DFT results

* BaF2 surface with (111) orientation, top Ba atom (originally bonded to 7 F) carrying 1 py (py = pyridine), 1.48 nm² slab cell: r2SCAN+rVV10 Ba Bader charge 1.72 e, combined Bader charge of the ligands 0.01 e, displacement of the Ba atom away from the surface 0.10 Å, minimum Ba-surface bond length 2.65 Å, no. of Ba-surface bonds left 7
* reaction AlH3(N(CH3)3)* → AlH2(N(CH3)3)* + H* on Ru(0001) precovered with 1.3 hfac per nm², 1.59 nm² cell, hfac: hexafluoroacetylacetonate: rev-vdW-DF2 (remark: this method missed its lab check on clean surfaces' barriers; it may split as it lands) forward barrier Ea,fwd, referenced to the adsorbed reactant 0.08 eV
* the reaction SiH3Cl* → SiH2Cl* + H* on Si-terminated Mo3Si(110) precovered with 17.0 O per nm², 1.35 nm² cell: rev-vdW-DF2 (remark: this method missed its lab check on clean surfaces' barriers; the surface itself rearranges; the layer rearranges into a lower form than its reference; it may split as it lands; the layer has a lower arrangement that the search missed; counts from the reactant's rearranged layer; the top may be too high, as its layer is in a higher form than the reactant's; the search may have missed a lower arrangement of the layer; may include a further rebuilding of the surface; only an estimate, as no saddle converged) forward barrier Ea,fwd, referenced to the adsorbed reactant 4.28 eV
* alpha-quartz germania, S at the O position (SO), overall spin moment 0 μB when the defect charge is +2, 1 μB when it is +1, metastable arrangement when it is +1: r²SCAN (remark: it has rearranged away from the named sites; the same atoms are lower as another defect; this method missed its lab check) E(+/2+) - E_VBM 2.09 eV, E_CBM - E(+/2+) 2.13 eV
* zircon-type hafnium silicate, Ni at the Hf position (NiHf), total magnetic moment 3 μB for q = +1 and 2 μB for q = 0: r²SCAN (remark: the spin is unsure; such values missed their lab check) effective vibrational quantum ħΩ at charge +1 along the generalized coordinate Q between charge states +1 and 0 37 meV, relaxation energy in charge state 0, from the equilibrium geometry of charge state +1 0.79 eV, S (q = 0, from the q = +1 geometry) 16, effective vibrational quantum ħΩ at charge 0 along the generalized coordinate Q between charge states +1 and 0 39 meV, emission bandwidth at 0 K for electron capture by a center of charge +1 0.52 eV
* hydroxylated anatase TiO2(001), with 4.7 terminal OH per nm², surface Ti atom (bonded to 5 O, and to N of the adsorbate; 1.6 Å below the adsorbate-free surface's top heavy atom) beside intact adsorbed aniline, coverage 0.78 per nm²: HSE06 ΔSCF on r2SCAN+rVV10 geometries (remark: the real surface's full reconstruction is left out; less sure, as electrons probably drifted into a level that the hole pulls down; less sure for a transition metal in a compound) ΔEB(Ti 2p3/2) relative to the substrate line -0.31 eV
* (101) surface of α-cristobalite SiO2 with a single-silanol density of 4.9 nm⁻², O atom (in CrHO3; bonded to H and Cr; accepting an H bond from O, donating an H bond to O) of the adsorbed product of the step O-CrO2Cl* + H2O → O-CrO2(OH)* + HCl (earlier: CrO2Cl2 binds at O-H and loses Cl as HCl), 0.61 nm⁻² coverage: r2SCAN on r2SCAN+rVV10 geometries (remark: the product may have lower forms) ground-state q_Bader(O) -1.11 e
* a 4-atom Zn cluster on bare GaAs(110), lowest heaped or upright form: r2SCAN+rVV10 (remark: may include a change of the surface itself) shortest Zn-Zn internuclear distance in the cluster 2.49 Å, closest contact with a surface As atom 2.45 Å, overall charge state of the cluster from Bader charge analysis 0.89 e, cluster-projected net spin moment, Hirshfeld scheme 0.0 μ_B, adhesion energy relative to the free cluster frozen in its supported geometry (positive = bound) 3.44 eV
* nickel monosilicide (space group Pnma), Cd diffusing interstitially, lattice parameters b < a < c: PBEsol on r2SCAN geometries (remark: not checked against measurements) migration barrier Em (∥ [010]) 2.22 eV, migration barrier in all three dimensions 2.58 eV, dissolution energy of Cd at the rate-limiting saddle point (reference: bulk cadmium) 5.69 eV
* β-Si3N4(0001) (6.0 NH2/nm², 6.0 NH/nm²), N atom (in a molecule with no bond to the surface; bonded to H, C and Si; one of 2 alike) of intact adsorbed SiH2(NHtBu)2, 0.67 nm⁻² coverage: HSE06 ΔSCF on r2SCAN+rVV10 geometries (remark: its lab check passed, but had no case like this) BE(N 1s) relative to E_vac of the surface prior to adsorption (single-line experimental calibration) 402.20 eV, ΔEB(N 1s) relative to the substrate line 1.76 eV
* amorphous SiOCN with 11 at.% H (Si40O40N18C10H14 model), reaction Si-C + CH3OH → Si-OCH3 + H-C of one molecule with one Si-C bond, for cleavage of one typical 1.88 Å bond between the Si under attack (bound to 2 O, 1 N, 1 C) and the departing C (bound to 2 H, 2 Si, at 106°, 106° and 129° to that bond): PBE0-D3(BJ) on r2SCAN+rVV10 geometries (remark: barely checked against measurements; the glass is a bond-switching model; probably about 0.2 eV too low, to judge by coupled cluster on molecules) saddle-point energy (isolated molecule + pristine glass taken as zero) 1.96 eV, ETS − E(lowest state of the molecule beside the bond) 1.90 eV
* adsorbed Ir monomer at a type-B step (triangular microfacet) on Mg(0001): RPBE (remark: the same calculation in r2SCAN+rVV10 missed its lab check on barriers; the adatom is metastable, as it's lower once it enters or rearranges the surface; it may sink or react before it hops) upper-terrace diffusion barrier (hopping) 0.179 eV, Ed for hopping along the lower side of the step edge 0.298 eV